Calculated properties

We ran r²SCAN+rVV10 on fcc Au(100)/rock-salt MgO(100) and found that its shortest interfacial contact distance is 2.62 Å and its interfacial dipole is 1.70 eV.
We ran r²SCAN+rVV10 with HSE06 band edges on cubic BeSe(110) on a monoclinic As2Se3(010) substrate and found that its VBM of BeSe relative to As2Se3 is -0.548 eV and its CBM of BeSe relative to As2Se3 is 0.823 eV.
When the 2D heterostructure SnS2/MoTe2 is calculated with HSE06 with r²SCAN's spin-orbit shift (remark: unreliable, as it has next to no gap), the theoretical Eg(MoTe2) is 1.37 eV and the theoretical Eg(SnS2) is 2.46 eV.
We ran r²SCAN+rVV10 on Fm-3m BaF2(111) on I-42d CuAlS2(110), fit 2 and found that its work of separation is 0.897 J/m2, its shortest interfacial contact distance is 1.73 Å and its interfacial dipole is -1.99 eV.
We ran HSE06 + spin-orbit coupling on GaAsSb (37.5% Sb)/In0.5Ga0.5As0.875Sb0.125, (001) orientation, at the in-plane lattice constant of In0.5Al0.5As and found that its CBM of In0.5Ga0.5As0.875Sb0.125 relative to GaAs0.625Sb0.375 is -0.361 eV, its VBM of GaAs0.625Sb0.375 relative to In0.5Ga0.5As0.875Sb0.125 is 0.166 eV, its theoretical Eg(GaAs0.625Sb0.375) is 0.656 eV and its theoretical Eg(In0.5Ga0.5As0.875Sb0.125) is 0.461 eV.
We ran r²SCAN+rVV10 with HSE06 band edges on rhombohedral PdCoO2(0001) deposited on cubic ZnS(111)B, coincidence cell 2 (remark: this method failed a lab check: a barrier's change between two metals on one substrate) and found that its n-type SBH is 1.78 eV and its p-type SBH is 1.62 eV.
We ran HSE06 with r²SCAN's spin-orbit shift on MoSe2 on PtSTe and found that its theoretical Eg(PtSTe) is 1.23 eV and its theoretical Eg(MoSe2) is 1.79 eV.
When fcc Ni(110)/fcc Cu(110), coincidence cell 3 is calculated with r²SCAN+rVV10, the work of separation is 4.82 J/m2, the shortest interfacial contact distance is 2.43 Å and the work function of Ni minus that of Cu is -0.210 eV.
When cubic SrSe(100) on a cubic Mg2Ge(110) substrate, coincidence cell 2 is calculated with r²SCAN+rVV10 with HSE06 band edges, the VBM of SrSe relative to Mg2Ge is -1.72 eV and the CBM of SrSe relative to Mg2Ge is 0.798 eV.
When hexagonal Be(10-10)/tetragonal W5Si3(110) is calculated with r²SCAN+rVV10, the work of separation is 3.85 J/m2, the shortest interfacial contact distance is 2.20 Å and the work function of Be minus that of W5Si3 is -0.122 eV.
We ran r²SCAN with HSE06 band edges on a HfB2 contact on BeTe(110) (remark: this method failed a lab check: a barrier's change between two contacts on one III–V crystal; this method failed a lab check: a barrier's change between two nitrides or other such compounds on Si or Ge) and found that its n-type SBH is 1.70 eV and its p-type SBH is 0.712 eV.
When tetragonal Ti5Se4(100)/orthorhombic AlGaN2(010) [wurtzite (10-10)] is calculated with r²SCAN+rVV10 (remark: this method failed a lab check: work of separation), the work of separation is 0.779 J/m2.
We ran r²SCAN+rVV10 on the 2D heterostructure ZrNBr/HgI2 and found that its binding energy per unit area is 9.59 meV Å⁻², its interlayer distance is 3.63 Å and its interfacial dipole is -0.0344 eV.
When cubic ZrRu(111) deposited on monoclinic NdS2(011) is calculated with r²SCAN+rVV10 with HSE06 band edges (remark: this method failed a lab check: a barrier's change between two metals on one substrate; 4f levels left out), the n-type SBH is -0.218 eV and the p-type SBH is 1.24 eV.
When the (10-10) Ir3CoRe3Hf surface (space group P-6m2) is calculated with r2SCAN meta-GGA, the surface energy σ is 2.35 J/m2.
We ran r²SCAN+rVV10 on Fm-3m CaF2(111) on R-3m KLaO2(0001) and found that its work of separation is 0.205 J/m2, its shortest interfacial contact distance is 2.94 Å and its interfacial dipole is 0.393 eV.
When cubic YH2(110)/cubic GaSb(110) is calculated with r²SCAN+rVV10 (remark: this method failed a lab check: work of separation), the work of separation is 1.04 J/m2.
When delafossite PtCoO2(0001)/body-centered tetragonal In(101) is calculated with r²SCAN+rVV10, the work of separation is 4.27 J/m2, the shortest interfacial contact distance is 2.52 Å and the work function of PtCoO2 minus that of In is 1.13 eV.
We ran r²SCAN+rVV10 on L-Mg2NF(101)/hexagonal Si3N4(10-10) and found that its work of separation is 2.11 J/m2, its shortest interfacial contact distance is 1.71 Å and its interfacial dipole is -1.81 eV.
When Nb2O5(110) with a Pt(001) overlayer is calculated with r²SCAN+rVV10 (remark: this method failed a lab check: a work of adhesion's change between two substrates), the work of separation is 1.11 J/m2, the work of adhesion (limited to the metal's work of cohesion) is 1.11 J/m2 and the wetting angle is 124 deg.
We ran r²SCAN+rVV10 on C2/m ZnV2O6(201) on P21/m V2O5(001) and found that its work of separation is 0.180 J/m2, its shortest interfacial contact distance is 2.56 Å and its interfacial dipole is 0.0830 eV.
We ran r²SCAN+rVV10 on cubic ZnSe(110)/tetragonal Bi2OS2(001), coincidence cell 2 and found that its work of separation is 0.418 J/m2, its shortest interfacial contact distance is 2.45 Å and its interfacial dipole is 0.377 eV.
We ran r²SCAN+rVV10 with HSE06 band edges on Cc Cu2GeSe3(010) on Pnma CaTiO3(001) and found that its VBM of Cu2GeSe3 relative to CaTiO3 is 3.22 eV and its CBM of Cu2GeSe3 relative to CaTiO3 is -0.220 eV.
When rhombohedral Pt3Te4(0001)/trigonal MgO2H2(0001) is calculated with r²SCAN+rVV10 (remark: this method failed a lab check: work of separation), the work of separation is 0.257 J/m2.
When hexagonal Cd(10-10) deposited on zinc-blende BeTe(110) is calculated with r²SCAN+rVV10 with HSE06 band edges (remark: this method failed a lab check: a barrier's change between two metals on one substrate), the n-type SBH is 1.29 eV and the p-type SBH is 1.09 eV.
When P21/m MoTe2(001) on P-3m1 MgCl2(0001) is calculated with r²SCAN+rVV10 (remark: this method failed a lab check: work of separation), the work of separation is 0.221 J/m2.
When Nb2PS (space group Imm2) is calculated with r2SCAN meta-GGA, the first-step mass gain due to Al uptake is 2.2 %.
We ran r²SCAN+rVV10 with HSE06 band edges on cubic SrF2(111) on a cubic InP(111)A substrate, coincidence cell 3 and found that its VBM of SrF2 relative to InP is -5.29 eV and its CBM of SrF2 relative to InP is 2.40 eV. Measurements on the interface of SrF2 with InP find a valence band offset of 6.4 eV (in size, (001) face, photoemission) and a conduction band offset of 3.46 eV (in size, (001) face, photoemission).
When Ga3Nb6N2 (space group P63/mcm) (partner: Zn(0001)) is calculated with r²SCAN+rVV10, the r2SCAN+rVV10 work of adhesion Wad with Zn(0001) is 1.99 J/m2, the r2SCAN+rVV10 wetting ratio with Zn(0001) is 1.67 and the r2SCAN+rVV10 interfacial energy with Zn(0001) is 1.06 J/m2.
We ran r²SCAN+rVV10 with HSE06 band edges on cubic CuI(110) on a rhombohedral RbNdSe2(10-14) substrate (remark: 4f levels left out) and found that its VBM of CuI relative to RbNdSe2 is 1.03 eV and its CBM of CuI relative to RbNdSe2 is 1.08 eV.
We ran r²SCAN with HSE06 band edges on a Sc contact on GaAs(110) (remark: this method failed a lab check: a barrier's change between two contacts on one III–V crystal; this method failed a lab check: a barrier's change between two nitrides or other such compounds on Si or Ge) and found that its n-type SBH is 0.385 eV and its p-type SBH is 0.841 eV. Experimentally, Sc on GaAs has a Schottky barrier for electrons of 0.71 eV (film, 1e+16 carriers per cm³, MOCVD-grown GaAs, metal deposited in UHV, I-V).
When rock-salt MgO(100)/cubic ZnGa2O4(100) is calculated with r²SCAN+rVV10, the shortest interfacial contact distance is 1.92 Å.